Compound; Case; Theory; avg. d(Co–NH3) [Å]; Co–O(H) bond length (avg.) [Å]; d_avg(Co–OH₂) [Å]; Count of donated hydrogen bonds to outer-sphere water; Number of H-bonds accepted by the solute from the outer waters
[Co(NH3)3(OH)(H2O)2]²⁺ complex in water; singlet with an octahedral ligand arrangement; B3LYP-D4/C-PCM with 12 explicit outer waters; 1.948; 1.920; 1.978; 10; 3
aqueous [Co(NH3)(OH)(H2O)4]²⁺; octahedral, singlet; B3LYP-D4/C-PCM with 12 explicit outer waters; 1.920; 1.884; 1.957; 10; 3